monoclinic C3V2Zr2 (No. 12); r²SCAN; energy of formation: -0.81 eV/atom
CrVO4-type InO4P; HSE06 with spin-orbit coupling where it matters, over all directions; mean electron mass: 0.39 m_e
orthorhombic CuPt2Zr (No. 59); r²SCAN; volume: 15.7 Å³/atom
triclinic Ca15Ge8O32Si (No. 1); r²SCAN; bulk modulus: 89 GPa
tetragonal MoSi2TiZr2 (No. 115); r²SCAN; shear modulus: 65 GPa; Young's modulus: 172 GPa
trigonal B10Nb2S2SnTi4 (No. 164); r²SCAN; net moment: 0.00 μB/atom
Li4Zn2GaNbS8 (P-42m); r²SCAN; density: 2.91 g/cm³; energy above competing phases: 97 meV/atom; cohesive energy: 3.76 eV/atom
trigonal Ag4GaPt4 (No. 164); r²SCAN; energy of formation: -0.20 eV/atom